DFT results

product complex for the gas-phase silylation reaction Hf(CH₃O)₄ + SiH₄ → Hf(CH₃O)₃(SiH₃) + CH₃OH, singlet
functional: ωB97M-V//ωB97X-D3(BJ)
remark: not checked against measurements
ΔH(298 K) relative to separated reactants: 101.8 kJ mol⁻¹

otherwise H-covered Si(001)-2×1, band of the umbrella of CH3 bonded to Ge (one mode per cell) at the reacting site after the step SiH3CH3(g) → SiH3* + CH3* (at neighbouring atoms of two dimers in one row (bare Ge and bare Ge)), 2.4 nm² cell
functional: r2SCAN+rVV10
remark: not checked against measurements; this method's intensities are noisy on Si and Ge, and weak ones by twofold or more; the product may have lower forms
integrated IR absorption intensity per cell, polarised along the surface normal: 2.7 km/mol

cubic indium phosphide (space group #216), oxygen-for-phosphorus substitution, charge 0, spin 1/2, about Td symmetry, nucleus: P with 4 In at 2.56 Å, 10.22 Å from the atom with the most spin, mean of 4 alike
functional: HSE06
integrated spin magnetization in the atom's Voronoi volume: 0.001 electrons

an isolated pair of neutral Ar and Mo atoms, lowest electronic state found, classical scattering by the repulsive part of the potential, by centre-of-mass energy
functional: scalar-relativistic CCSD(T)
remark: not checked against measurements
transport cross-section σ_tr at E = 100 eV: 4.11 Å²
transport cross-section σ_tr at E = 300 eV: 2.46 Å²
transport cross-section σ_tr at E = 1000 eV: 1.26 Å²
transport cross-section σ_tr at E = 3000 eV: 0.606 Å²